Ge3O8Ti (space group C2) | HSE06 | volume: 17.4 Å³ per atom
Al3Ni4Ti (space group R-3m) | r²SCAN | calculated band gap: 0.00 eV
AsO8Tl2V (space group Amm2) | r2SCAN+rVV10 | density: 6.54 g/cm³ | energy above competing phases: 16 meV/atom | cohesive energy: 4.46 eV/atom
Ca3CdO4 (space group Pm-3m), (210) surface | r²SCAN | surface energy: 1.24 J/m²
Na2PbS2 (space group P-3) | r²SCAN | magnetic moment: 0.00 μB per atom
Rb2Cu2TeS (space group P21/m) | HSE06 | calculated band gap: 2.66 eV
AgLi2NdOSTe (space group Pmmn) | HSE06 (remark: 4f levels left out) | calculated band gap: 2.59 eV
Mg6Nb5O21P (space group P1) | r2SCANh | magnetic moment: 0.00 μB per atom
Bi8S14Se12W7 (space group P3) | r2SCAN+rVV10 | formation energy: -0.67 eV per atom
CeLa2NiO6 (space group P4/mmm) | r2SCAN+U | formation energy: -3.20 eV per atom
ZrNS (space group R-3m) | r²SCAN | formation energy: -1.26 eV per atom
GdAl2 (space group Fd-3m) | r²SCAN | largest atomic moment: 7.34 μB | magnetisation: 1.44 T | size of the spin polarisation at Fermi level: 11 % | lead of parallel spins over the best other order: 21 meV per magnetic atom; vs lab value: saturation moment per atom 2.32 μB (C15)